* ZnIn2Te2Se2 (space group P1), at 300 K: r2SCAN+rVV10 cutoff frequency for 50% of the phonon heat transport in 100 nm grains 37 cm^-1, cutoff frequency for 90% of the phonon heat transport in 100 nm grains 66 cm^-1
* half-Heusler ZrNiGe (space group F-43m): r2SCAN with spin–orbit coupling (remark: The undoped crystal's own electrons and holes change the coefficient by 10 μV/K or more up to 10¹⁸ per cm³ at 600 K and up to 10¹⁹ at 900 K, and the second set's often at heavier doping and lower temperature too. Those values, of which some even have their sign reversed, hang on the gap, and on giving electrons and holes the same relaxation time. HSE06 gives these bands a gap of 0.82 eV) undoped conductivity σ divided by scattering time τ at 600 K 0.0075 ×10¹⁸ per Ω m s, undoped conductivity σ divided by scattering time τ at 900 K 0.18 ×10¹⁸ per Ω m s